Simulation summary

Crystal	Space group	System	Method	Result
HfZrPbSiO8	No. 119	-	GGA-PBEsol	V/N 12.3 Å^3/atom
VOF	No. 166	-	PBEsol+U	maximum local spin moment 1.953 Bohr magnetons
α-AgGaO2	-	(10-10) surface plane, thickness t = 4.3 Å	SevenNet-0 (machine-learned potential)	E_surf 1.51 J/m^2
TiNi2AuZn2	No. 99	(110) surface plane, thickness t = 8.4 Å	r2SCAN+rVV10	magnetic moment 0.05 Bohr magnetons per atom
Ti3Pd5	No. 123	-	AM05	DOS near EF (about ±0.4 eV) 0.772 states/eV per atom
ZrVS4	No. 7	-	LDA	maximum local spin moment 1.132 Bohr magnetons
Pb4CdS4Se	No. 8	point defect P_{S} (site 3 of 4), 12.5% P substitution	GGA-PBE	computed maximum bandgap in the neighbourhood of the Fermi energy 0.638 eV; computed electronic gap between occupied and empty levels 0.000 eV
ZrVC2	No. 166	(11-20) surface plane, thickness t = 7.8 Å	GGA-PBEsol	computed energy band gap 0.00 eV
Co2Cu	No. 139	(100) surface plane, thickness t = 5.1 Å	GGA-PBE	electron work function 4.37 eV
Al2O3	No. 58	(010) surface plane, thickness t = 19.4 Å	PBE+D3(BJ)	IP 7.39 eV
LaMn2Ge2	No. 139	(101) surface plane, thickness t = 7.5 Å	GGA-PBEsol	⟨dNN⟩ 2.505 Å; geometric slab thickness excluding atomic radii 6.360 Å; shortest interatomic distance 2.350 Å
ice VIII (H2O)	-	point defect N_{O}, 25% N substitution	PBE+D3(BJ)	total magnetic moment per cell 1 Bohr magnetons